First-principles data

The reaction O-SiF3* + H2O → O-SiF2(OH)* + HF (co-reactant's ligand exchange; following O-H* + SiF4 → O-SiF3* + HF; the grafted Si is bonded to one O of the surface) on α-cristobalite SiO2(101) with a single-silanol surface concentration of 4.9 × 10¹⁴ cm⁻² (1.63 nm² cell) was studied in r2SCAN+rVV10 (remark: not checked against measurements), where its adsorption energy before reaction (negative if bound) equals -0.75 eV, its reaction energy (from the separated reactants to the separated products) equals 0.15 eV, its reaction energy (from the separated reactants to the separated products, at the best site found) equals 0.07 eV, its reaction energy (from the separated reactants to the adsorbed products, before desorption) equals -0.57 eV and its desorption energy of the gaseous product equals 0.73 eV.